When a single Na interstitial in bond-switching amorphous SiO<sub>2</sub> of ordinary density (charge state q = 0, lowest-energy site per supercell, averaged over supercells) is calculated with r2SCAN (remark: the glass is a bond-switching model; charge or spin leaves the guest in some cells), the Bader charge of Na is 0.70 e and the net spin moment is 1 μB.
When a neutral Li atom interacting with a neutral O atom in vacuum (lowest state found, φ defined by V(r) = (Z_1Z_2e²/4πε_0r)φ(r)) is calculated with scalar-relativistic r²SCAN (remark: not checked against measurements), the screening function (0.05 Å apart) is 0.738, the screening function (0.07 Å apart) is 0.665, the screening function (0.1 Å apart) is 0.577, the screening function (0.125 Å apart) is 0.516, the screening function (0.15 Å apart) is 0.461 and the screening function (0.2 Å apart) is 0.365.
We ran r²SCAN+rVV10//rev-vdW-DF2 on the reaction of adsorbed Al(CH<sub>3</sub>)<sub>3</sub>Cl with adsorbed MoOCl<sub>2</sub> to form adsorbed Al(CH<sub>3</sub>)<sub>2</sub>Cl and MoO(CH<sub>3</sub>)Cl<sub>2</sub> on Mo(110) (remark: this method puts whole depositions too far uphill; a pose with a barely broken bond is lower; a bond is so stretched that an adsorbate may be little more than its pieces) and found that its reaction energy (each species adsorbed separately) is -1.01 eV.
We ran r2SCAN on H_O (one H on an O site) in amorphous In-Ga-Zn oxide with In:Ga:Zn = 1:3:6 (defect charge +1, H bridging two Zn at 1.65 and 1.68 Å, H to nearest O 2.76 Å) (remark: a learned potential made the glass; this method's wavenumbers just missed their lab check) and found that its highest harmonic wavenumber of H is 1718 cm-1 and its Bader charge of H is -0.44 e.